Computed values

Zr2CN (Pmmm), neutral N interstitial, under +3% of biaxial strain in the (100) plane ({110} on the underlying cubic axes), 32-atom cell, from the pure elements / r²SCAN+SOC (remark: doubtful: it includes the strain energy of another functional's geometry) / formation energy: 2.07 eV
InGa2P3 (I-4m2, #119), neutral missing indium atom, 30-site supercell, all Δμ = 0 relative to the elemental phases / LDA (remark: doubtful: it includes the strain energy of another functional's geometry) / formation energy: 3.99 eV
4H-germanium, neutral hydrogen interstitial, 32-site supercell, all Δμ = 0 relative to the elemental phases / PBE (remark: doubtful) / formation energy: 1.23 eV
CuPt-ordered InGaSb2 (R3m, #160), neutral missing indium atom, 28-site supercell, all Δμ = 0 relative to the elemental phases / PBEsol (remark: doubtful: it includes the strain energy of another functional's geometry) / formation energy: 2.47 eV
MgZnO2 (P3m1, #156), neutral missing magnesium atom, in-plane strain: +2% biaxial, plane: (0001), cell size: 36 atoms, μ_i = μ_i(pure element) / r²SCAN+D3(BJ) / formation energy: 9.20 eV
lithium fluoride, neutral missing fluorine atom, in the lithium-rich limit, using a cell of 54 atoms / PBE / formation energy: 1.04 eV
Ga4AlAs5 (Cm), neutral As interstitial, 30-atom cell, from the pure elements / r2SCAN (remark: doubtful: it includes the strain energy of another functional's geometry) / formation energy: 3.24 eV
2H-tungsten diselenide, neutral missing selenium atom, in the selenium-rich limit, using a cell of 24 atoms / rev-vdW-DF2 / formation energy: 3.09 eV
Zn2SSe (P-4m2, #115), neutral sulfur antisite on the selenium site, 32-site supercell, all Δμ = 0 relative to the elemental phases / PBE / formation energy: -0.23 eV
In2GaP3 (P3m1, #156), neutral indium antisite on the gallium site, 24-site supercell, all Δμ = 0 relative to the elemental phases / PBE (remark: doubtful: it includes the strain energy of another functional's geometry) / formation energy: 0.35 eV
fluorite-type NbH2 (Fm-3m), neutral H vacancy, 48-atom cell, Nb-rich / SevenNet-0 (machine-learned potential) / formation energy: -0.34 eV
Ga2Al2N3As (P3m1), neutral Ga-on-Al antisite (4-fold site), 32-atom cell, from the pure elements / PET-MAD-S 1.6 (machine-learned potential) / formation energy: 1.77 eV
SnPtS3Se (Ima2, #46), neutral selenium antisite on the sulfur site (next to 2 Pt and 1 Sn), 24-site supercell, all Δμ = 0 relative to the elemental phases / PBEsol / formation energy: 0.12 eV
WSTe (P-6m2, #187), neutral missing sulfur atom, 24-site supercell, all Δμ = 0 relative to the elemental phases / LDA (remark: doubtful: it includes the strain energy of another functional's geometry) / formation energy: 4.14 eV
A15 Nb3Pt (Pm-3n), neutral Nb-on-Pt antisite, 32-atom cell, Nb-rich / PBEsol / formation energy: -0.27 eV
AlB2-type niobium diboride, neutral missing niobium atom, in the niobium-rich limit, using a cell of 24 atoms / PBEsol / formation energy: 2.36 eV
InGa5P6 (Cm, #8), neutral indium antisite on the phosphorus site (site 1 of 4), 36-site supercell, all Δμ = 0 relative to the elemental phases / r2SCAN (remark: doubtful: it includes the strain energy of another functional's geometry) / formation energy: 3.52 eV
NbRu2Al (Fm-3m), neutral Nb-on-Al antisite, 32-atom cell, from the pure elements / r2SCAN / formation energy: 2.28 eV
LuNi2Si2 (I4/mmm, #139), neutral lutetium antisite on the nickel site, in-plane strain: -1% biaxial, plane: (001), cell size: 25 atoms, μ_i = μ_i(pure element) / r2SCAN (remark: doubtful: it includes the strain energy of another functional's geometry) / formation energy: 3.10 eV
ZrNbN2 (P-6m2, #187), neutral missing niobium atom, 36-site supercell, all Δμ = 0 relative to the elemental phases / PBEsol / formation energy: 3.68 eV
ScInAl2N4 (P3m1, #156), neutral scandium antisite on the aluminum site (site 2 of 2), 32-site supercell, all Δμ = 0 relative to the elemental phases / r2SCAN / formation energy: -0.85 eV
HgCdSeTe (R3m, #160), neutral missing tellurium atom, 28-site supercell, all Δμ = 0 relative to the elemental phases / PET-OMAD-S (machine-learned potential) / formation energy: 1.26 eV
Ba2TiNbO6 (P4/mmm, #123), neutral hydrogen interstitial, 30-site supercell, all Δμ = 0 relative to the elemental phases / PBEsol / formation energy: 1.37 eV
BeGePAs (R3m), neutral As vacancy, 28-atom cell, from the pure elements / PBEsol / formation energy: 1.84 eV
titanium disulfide (P-3m1, #164), neutral missing titanium atom, in the sulfur-rich limit, using a cell of 27 atoms / PBE+D3(BJ) / formation energy: 3.08 eV
SnSSe (P3m1, #156), neutral selenium antisite on the tin site (site 1 of 2), 24-site supercell, all Δμ = 0 relative to the elemental phases / r²SCAN+D3(BJ) (remark: doubtful: it includes the strain energy of another functional's geometry) / formation energy: 2.25 eV
HfSnS2Se2 (P2/m, #10), neutral tin self-interstitial, 24-site supercell, all Δμ = 0 relative to the elemental phases / PET-MAD-S 1.6+D3(BJ) (machine-learned potential) / formation energy: 0.57 eV
AsSbSe3 (Pnma), neutral Se interstitial, 40-atom cell, from the pure elements / MACE-MPA-0 (machine-learned potential) (remark: doubtful: it includes the strain energy of another functional's geometry) / formation energy: 1.09 eV
t-zirconia, neutral missing zirconium atom, in the oxygen-rich limit, using a cell of 24 atoms / PBE (remark: doubtful: it includes the strain energy of another functional's geometry) / formation energy: 5.40 eV
IrCuAl4 (I422, #97), neutral missing iridium atom, 24-site supercell, all Δμ = 0 relative to the elemental phases / r2SCAN / formation energy: 2.87 eV
ZnCd5Te6 (P31m, #157), neutral zinc antisite on the cadmium site (site 2 of 2), 36-site supercell, all Δμ = 0 relative to the elemental phases / PBEsol / formation energy: 0.08 eV
Al2Cu (P-3m1, #164), neutral copper self-interstitial, +2% biaxial strain in the (0001) plane (cubic {111}), 27-atom supercell, Al-rich conditions / PBE (remark: doubtful: it includes the strain energy of another functional's geometry) / formation energy: 1.93 eV